PBEsol on HSE06 geometries gives a Ca substitutional on Hf complexed with a N substitutional on O (CaHf–NO) in baddeleyite-type HfO2 (charge +2, spin 1/2, on the O site with 3 Hf at a mean 2.08 Å, about C1 symmetry, nucleus: Hf with 6 O at 2.01 to 2.24 Å, 3.14 Å from the atom with the most spin) (remark: the isotropic part lacks core polarization) a ¹⁷⁷Hf Fermi contact hyperfine interaction of 20.9 MHz and a ¹⁷⁷Hf dipolar HFC A_dip (A∥ = A_iso + 2A_dip) of 2.88 MHz.